With PBEsol, we obtain for La2PtO4 in I4/mmm a density of states within about 0.2 eV of the Fermi level of 0.202 states/eV per atom.
Calculations on Mg2CoAl in P63/mmc with TPSS yield a density of states within about 0.2 eV of the Fermi level of 0.774 states/eV per atom.
With HSE06, we obtain for W2NbAl5 in I4/mmm a density of states within about 0.2 eV of the Fermi level of 0.377 states/eV per atom.
With PBEsol, we obtain for Mn2FeCoNi2 in P3m1 (strained +4.5% in shear between [11-20] and [1-100]) a density of states within about 0.2 eV of the Fermi level of 1.445 states/eV per atom, a spin polarisation near the Fermi level of -23.21 %, a largest spin moment on one atom of 3.081 μB, an energy relative to the unstrained cell of 5.830 meV/atom and a shear stress of 3.706 GPa.
With optPBE-vdW, we obtain for TiPdGeSi in Pmn21 a density of states within about 0.2 eV of the Fermi level of 0.365 states/eV per atom.
Calculations on RhNiAgIn3 in Amm2 with BEEF-vdW yield a density of states within about 0.2 eV of the Fermi level of 0.475 states/eV per atom.
Calculations on strontium superoxide in C2/c with OFR2 yield a density of states within about 0.2 eV of the Fermi level of 1.053 states/eV per atom.
With r2SCAN, we obtain for Hf2ZrN in Cmmm a density of states within about 0.2 eV of the Fermi level of 0.420 states/eV per atom and a mean Fermi velocity of 4.301 10⁵ m/s.